First-principles data

Within G0W0@ωB97X-D3(BJ)//ωB97X-D3(BJ), gaseous Ru(acac)2 (name: bis(acetylacetonato)ruthenium) (remark: not checked against measurements) is found to have an IE of occupied level 13, numbered from the top with degenerate levels merged of 12.7 eV, an IE of occupied level 14, numbered from the top with degenerate levels merged of 13.0 eV, an IE of occupied level 15, numbered from the top with degenerate levels merged of 13.2 eV, an IE of occupied level 16, numbered from the top with degenerate levels merged of 13.4 eV, an IE of occupied level 17, numbered from the top with degenerate levels merged of 13.6 eV and an IE of occupied level 18, numbered from the top with degenerate levels merged of 14.1 eV.